| Crystal | System | Theory | Remark | Result |
|---|---|---|---|---|
| bare, unpassivated (100) TiN | C atom (bonded to 3 H and N) of intact adsorbed HNEtMe, surface coverage 0.86 nm⁻² | r2SCAN ΔSCF on r2SCAN+rVV10 geometries | its lab check passed, but had no case like this; the hole is probably overscreened in this small cell | core-level C 1s binding energy (from the Fermi level, calibrated to one measured line) 287.15 eV |
| bare (101) surface of anatase TiO2 | C atom (bonded to 3 H and C; one of 3 alike) of intact adsorbed GaEt3, surface coverage 0.86 nm⁻² | r2SCAN ΔSCF on r2SCAN+rVV10 geometries | its lab check passed, but had no case like this | core-level C 1s binding energy (from the vacuum level of the adsorbate-free surface, calibrated to one measured line) 289.53 eV |
| half-monolayer (2×1) phase of O in triply coordinated sites on Mo(110) | C atom (in C3H8N; bonded to 3 H and C) of reacted Hf(NEtMe)4 (split into C9H24HfN3 (on Mo and O) and C3H8N (on Mo)), surface coverage 0.55 nm⁻² | r2SCAN ΔSCF on r2SCAN+rVV10 geometries | its lab check passed, but had no case like this; other products may be lower | core-level C 1s binding energy (from the Fermi level, calibrated to one measured line) 284.71 eV |
| hydroxylated (0001) slab of hexagonal La2O3 (OH coverage: 10.0 nm⁻²) | C atom (in C6H16N2Zr; bonded to 3 H and C; one of 2 alike) of the adsorbed product of the step O-H* + O-Zr(NEtMe)3* → (O)2Zr(NEtMe)2* + HNEtMe (earlier: Zr(NEtMe)4 binds at O-H and loses NEtMe as HNEtMe), surface coverage 0.83 nm⁻² | r2SCAN ΔSCF on r2SCAN+rVV10 geometries | its lab check passed, but had no case like this; one of several forms of this termination; the surface is metastable, as it has a lower form; the product may have lower forms; a little less sure, as it converged slowly | core-level C 1s binding energy (from the vacuum level of the adsorbate-free surface, calibrated to one measured line) 288.56 eV |
| SiO2(101) (α-cristobalite, OSiMe3: 2.4 nm⁻², OH: 2.4 nm⁻²) | C atom (in a molecule with no bond to the surface; bonded to 3 H and N; C-N 1.46 Å) of intact adsorbed Sn(NMe2)4, surface coverage 0.61 nm⁻² | HSE06 ΔSCF on r2SCAN+rVV10 geometries | its lab check passed, but had no case like this; one of several forms of this termination; at best metastable, as a reacted form is lower | core-level C 1s binding energy (from the vacuum level of the adsorbate-free surface, calibrated to one measured line) 289.77 eV |
| bare monoclinic HfO2(-111) | C atom (in C6H18N3Sn; bonded to 3 H and N; C-N 1.45 Å) of the adsorbed product of the step Sn(NMe2)4 → Sn(NMe2)3* + NMe2*, coverage 0.76 per nm² | r2SCAN ΔSCF on r2SCAN+rVV10 geometries | its lab check passed, but had no case like this; the product may have lower forms | core-level C 1s binding energy (from the vacuum level of the adsorbate-free surface, calibrated to one measured line) 290.67 eV |
| hydroxylated monoclinic ZrO2(-111) surface (4.5 bridging OH/nm²) | C atom (in C12H29N3Ta; bonded to 2 H, N and C; one of 4 alike) of the adsorbed product of the step O-H* + Ta(NtBu)(NEt2)3 → O-Ta(NtBu)(NEt2)2* + HNEt2, surface coverage 0.75 nm⁻² | r2SCAN ΔSCF on r2SCAN+rVV10 geometries | its lab check passed, but had no case like this; the product may have lower forms | core-level C 1s binding energy (from the vacuum level of the adsorbate-free surface, calibrated to one measured line) 290.13 eV |
| amorphous Al2O3 surface with F at an areal density of 7.2 atoms/nm² | C atom (bonded to 3 H and Si; C-Si 1.87 Å) of intact adsorbed SiMe2(NMe2)2, surface coverage 0.90 nm⁻² | PBEsol ΔSCF on r2SCAN+rVV10 geometries | its lab check passed, but had no case like this; one small patch, and a learned potential made the glass; the surface is metastable, as it has a lower form | core-level C 1s binding energy (from the vacuum level of the adsorbate-free surface, calibrated to one measured line) 291.69 eV |
| bare Ge(100), with buckled dimers (p(2×2)) | C atom (in C2H6N; bonded to 3 H and N; one of 2 alike) of the adsorbed product of the step Sn(NMe2)4 → Sn(NMe2)3* + NMe2*, coverage 0.78 per nm² | HSE06 ΔSCF on r2SCAN+rVV10 geometries | its lab check passed, but had no case like this; the product may have lower forms | core-level C 1s binding energy (from the vacuum level of the adsorbate-free surface, calibrated to one measured line) 290.07 eV |
| bare Ti(0001) | C atom (in CO; bonded to O, and to 3 Ti of the surface) of reacted Mo(CO)6 (split into C4MoO4 (on Ti), C (on Ti), O (on Ti) and CO (on Ti)), coverage 0.84 per nm² | RPBE ΔSCF on r2SCAN+rVV10 geometries | its lab check passed, but had no case like this; other products may be lower | core-level C 1s binding energy (from the Fermi level, calibrated to one measured line) 283.70 eV |
| 1 ML H(fcc)/Ru(0001) | C atom (in C8H23N2Si; bonded to 3 H and C; 3.9 Å above the adsorbate-free surface's top heavy atom; one of 2 alike) of reacted SiH2(NEt2)2 (turned into C8H23N2Si (with H from the slab, on Ru)), surface coverage 0.63 nm⁻² | r2SCAN ΔSCF on r2SCAN+rVV10 geometries | its lab check passed, but had no case like this; other products may be lower; the hole is probably overscreened in this small cell | core-level C 1s binding energy (from the Fermi level, calibrated to one measured line) 284.90 eV |
| (0001) face of beta-Si3N4 bearing 6.0 NH2 and 6.0 NH species per square nanometre | C atom (in a molecule with no bond to the surface; bonded to N and 2 C; C-N 1.35 Å, C-C 1.39 to 1.41 Å) of intact adsorbed benzotriazole, surface coverage 0.67 nm⁻² | PBEsol ΔSCF on r2SCAN+rVV10 geometries | its lab check passed, but had no case like this | core-level C 1s binding energy (from the vacuum level of the adsorbate-free surface, calibrated to one measured line) 290.07 eV |
| Si0.5Ge0.5(100)-(2×1) with the dangling bond of every dimer atom saturated by one Cl | C atom (bonded to 3 H and N; C-N 1.45 Å; one of 6 alike) of intact adsorbed Hf(NMe2)4, surface coverage 0.82 nm⁻² | r2SCAN ΔSCF on r2SCAN+rVV10 geometries | its lab check passed, but had no case like this; one random arrangement of the alloy; at best metastable, as a reacted form is lower | core-level C 1s binding energy (from the vacuum level of the adsorbate-free surface, calibrated to one measured line) 291.03 eV |
| bare (111)-oriented iridium surface | C atom (in C2H4; bonded to 2 H and C, and to Ir of the surface; one of 2 alike) of the adsorbed product of the step Et* → CH2=CH2* + H* (earlier: Et is adsorbed alone), surface coverage 0.98 nm⁻² | RPBE ΔSCF on r2SCAN+rVV10 geometries | the product may have lower forms | core-level C 1s binding energy (from the Fermi level, calibrated to one measured line) 283.06 eV |
| bare (111)-oriented copper surface | C atom (bonded to H, 2 C and Ru; one of 2 alike) of intact adsorbed tricarbonyl(1,3-cyclohexadiene)ruthenium, surface coverage 1.14 nm⁻² | RPBE ΔSCF on r2SCAN+rVV10 geometries | its lab check passed, but had no case like this; partly dissociated, with a bond stretched by over 18%; at best metastable, as a reacted form is lower | core-level C 1s binding energy (from the Fermi level, calibrated to one measured line) 284.23 eV |
| bare Si(100), with buckled dimers (p(2×2)) | C atom (bonded to 3 H and C; one of 4 alike) of intact adsorbed SiH2(NEt2)2, coverage 0.42 per nm² | PBEsol ΔSCF on r2SCAN+rVV10 geometries | its lab check passed, but had no case like this; partly dissociated, with a bond stretched by over 18%; at best metastable, as a reacted form is lower | core-level C 1s binding energy (from the vacuum level of the adsorbate-free surface, calibrated to one measured line) 290.02 eV |
| pristine NiSi(010) in the Pnma setting with b as the smallest lattice parameter | C atom (bonded to 3 H and Si; one of 2 alike) of intact adsorbed SiMe2Cl2, surface coverage 0.89 nm⁻² | PBEsol ΔSCF on r2SCAN+rVV10 geometries | its lab check passed, but had no case like this; the thin slab distorts; the surface is metastable, as it has a lower form; at best metastable, as a reacted form is lower; the hole is probably overscreened in this small cell | core-level C 1s binding energy (from the Fermi level, calibrated to one measured line) 284.95 eV |
| bare (0001)-oriented cobalt surface | C atom (bonded to 3 C and Pt) of intact adsorbed Pt(MeCp)Me3, surface coverage 1.19 nm⁻² | PBEsol ΔSCF on r2SCAN+rVV10 geometries | its lab check passed, but had no case like this; at best metastable, as a reacted form is lower | core-level C 1s binding energy (from the Fermi level, calibrated to one measured line) 285.17 eV |
| (0001)-oriented wurtzite-phase ZnO, surface-hydroxylated to 5.6 bridging OH groups/nm² | C atom (in CHO2; bonded to H and 2 O) of the adsorbed product of the step OH* + HCOOH → O2CH* + H2O, surface coverage 0.92 nm⁻² | PBEsol ΔSCF on r2SCAN+rVV10 geometries | the slab has an unscreened polarization field; the slab's own field lowers the top's lines by roughly 0.2 eV against the substrate's; the product may have lower forms; less sure, as electrons probably drifted into a level that the hole pulls down | core-level C 1s binding energy (from the vacuum level of the adsorbate-free surface, calibrated to one measured line) 291.72 eV |
| zinc-blende ZnS(110) with a monolayer of H2S (one per top-layer Zn) that is one-third dissociated to SH and H | C atom (in C2H5Zn; bonded to 2 H, C and Zn) of the adsorbed product of the step S-H* + ZnEt2 → S-ZnEt* + C2H6, surface coverage 0.82 nm⁻² | HSE06 ΔSCF on r2SCAN+rVV10 geometries | its lab check passed, but had no case like this; the surface is metastable, as it has a lower form; the product may have lower forms | core-level C 1s binding energy (from the vacuum level of the adsorbate-free surface, calibrated to one measured line) 287.44 eV |
| bare (110)-oriented tungsten surface | C atom (bonded to H, 2 C and Ru; one of 5 alike) of intact adsorbed RuCpEt(CO)2, surface coverage 0.88 nm⁻² | PBEsol ΔSCF on r2SCAN+rVV10 geometries | its lab check passed, but had no case like this; a charge-transfer final state, so the main line may lie higher | core-level C 1s binding energy (from the Fermi level, calibrated to one measured line) 284.99 eV |
| distorted form of the adsorbate-free c-TaN(100) surface | C atom (bonded to H, 2 C and Mg, and to Ta of the surface; C-C 1.42 to 1.43 Å, C-Mg 2.38 Å, C-surface Ta 2.81 Å) of intact adsorbed MgCp2, surface coverage 0.65 nm⁻² | PBEsol ΔSCF on r2SCAN+rVV10 geometries | its lab check passed, but had no case like this; the thin slab distorts; the surface is metastable, as it has a lower form; partly dissociated, with a bond stretched by over 18%; the slab is probably too thin, so it may be 0.4 eV off | core-level C 1s binding energy (from the Fermi level, calibrated to one measured line) 285.09 eV |
| clean (001)-oriented C54 TiSi2 surface | C atom (in C2H6Al; bonded to 3 H and Al, and to Ti of the surface) of reacted AlHMe2 (split into C2H6Al (on Si and Ti) and H (on Si and Ti)), surface coverage 0.64 nm⁻² | PBEsol ΔSCF on r2SCAN+rVV10 geometries | its lab check passed, but had no case like this; the thin slab distorts; the surface is metastable, as it has a lower form; other products may be lower | core-level C 1s binding energy (from the Fermi level, calibrated to one measured line) 284.32 eV |